Computed values

| formula | space group | system | theory | remark | result |
|---|---|---|---|---|---|
| the aqueous cleavage of the Hf-O bond of Hf(OH)3-OZr(OH)3 (a cluster model of doped or mixed HfO2) by OH⁻ | - | 3 further explicit waters, etchant at 1 mol/L, hydrolysis | ωB97M-V/C-PCM//B3LYP-D4 | this method missed its lab check; the change with temperature is unreliable; the metal has fewer neighbors than in many solids, so may react far more easily than its film; the metal may hold too few waters; ωB97M-V's barriers on metals are below measured ones; forms with a further bridge, which can be much lower, were left out | log10 of the per-bond transition state theory rate in s⁻¹ at 80 °C in 1 M etchant 1.9 |
| pristine GaAs(110) | - | C atom (bonded to 3 C) of intact adsorbed Pt(MeCp)Me3, coverage 0.74 per nm² | r²SCAN+rVV10 | partly dissociated, with a bond stretched by over 18% | smallest bond length d(C–C) 1.41 Å; longest C–C bond 1.49 Å; z coordinate relative to the highest non-hydrogen atom of the slab without adsorbate 2.5 Å |
| Hf0.5Zr0.5O2/SiO2 gate stack on Si(001) | - | O atom (bonded to 2 Si at 1.64 to 1.67 Å with an angle of 141°; 3.4 Å from the defect's centre; 1.0 Å into the amorphous SiO2 from the Si/SiO2 interface at the channel's upper face) at a Si dangling bond (backed by three Si) (charge 0; spin moment 1 μB; 0.6 Å into the Si from the Si/SiO2 interface at the channel's upper face) in a stack | r²SCAN ΔSCF on HSE06 geometries | atoms' shifts narrowly missed their lab check; one small model of the interface; the mean of any spin-split line | O 1s core-electron binding energy (CEBE) minus its mean inside the amorphous SiO2 on the channel's top face without the defect -0.70 eV |
| an O dangling bond (backed by two Al) with F in place of the O near the interface of amorphous Al2O3 on monolayer MoS2 | - | 2.1 Å into the amorphous Al2O3 from interface 2 | HSE06+D3(BJ) | one site in one model | spin-only total magnetic moment of the supercell, charge state 0 0.00 μB; distance from the F atom to its nearest bonded neighbor, Al, in the 0 charge state 1.680 Å; atomic charge of F in the intrinsic atomic orbital basis, charge state 0 -0.59 e |
| shorted MIM capacitor with a wurtzite Al0.86B0.14N(0001) dielectric and Ta(111) electrodes | - | 8 cation planes thick, ordered alloy with zigzag chains of the rarer cation, bcc Ta strained to fit the film, single domain | PBEsol on r²SCAN+rVV10 geometries | not checked against measurements; an electrode reconstructed; an interface reacted | out-of-plane internal field E_int in the film (positive if parallel to the polarization) -2.0 MV/cm |
| S adsorbed on clean Al(100), coverage 9.4 nm⁻² | - | removal of one surface atom as Al(g), 1.27 nm² cell | rev-vdW-DF2//r²SCAN+rVV10 | not checked against measurements; a rebuilt layer, which a real surface needn't reach; an upper bound | energy cost of removal at the easiest site found, with any ligands abstracted from the surface 3.34 eV |
| Ge | Fd-3m | In on Ge's site at the Lomer edge dislocation, Burgers vector 1/2⟨110⟩, line along ⟨110⟩, glide plane (001), core structure: 5/7 ring, one defect per 16.1 Å of line | HSE06 on r²SCAN geometries | not checked against measurements; an electronic state is unsure; the crystal between the cell's cores is strongly sheared | stable q (core site, E_F 12% of the way from VBM to CBM) -1 e; thermodynamically stable defect charge state in bulk, E_F at 12% of the band gap above the VBM -1 e |
| Hf atom dissolved interstitially in amorphous Ti42Si8N50 | - | relaxed from the largest voids, mean over sites | PBEsol on r²SCAN geometries | not checked against measurements; a learned potential made the glass; the glass settled further at some sites | E_sol (ref. bulk Hf) -1.91 eV |